HSE06 hybrid DFT predicts that Si on Al's site near the interface of amorphous Al2O3 on amorphous SiO2 (4.9 Å into the amorphous Al2O3 from interface 2, at a site bonded to 5 O) (remark: one site in one model; a metastable level; the glass itself may hold the carrier; includes a wider rearrangement of the stack; this method missed its lab check; includes rebonding) has a Franck–Condon (vertical) transition level from charge 0 to +1, above E_v of a-Al₂O₃ of 1.99 eV, an E(q = +1, geometry of q = 0) − E(q = +1, relaxed geometry) of 3.19 eV and a mass-weighted structural difference between the equilibrium geometries in charge states +1 and 0 of 8.8 amu^½ Å.